[DFT (r2SCAN)] amorphous InGaZnO4 of low density (4.75 g/cm³), O atom (neighbours Ga at 1.84 Å (which has 4 O), Zn at 1.88 Å (3 O), Ga at 1.98 Å (3 O); 3.1 Å from the defect) at an O vacancy (charge 0; the missing O was bonded to 1 Ga and 2 Zn; nearest metals Ga at 1.5 Å, Zn at 1.7 Å, Zn at 2.8 Å, In at 3.1 Å and Ga at 3.6 Å) (remark: such values missed their lab check; a learned potential made the glass): ¹⁷O quadrupolar coupling constant C_Q = 5.19 MHz, EFG asymmetry parameter η = 0.35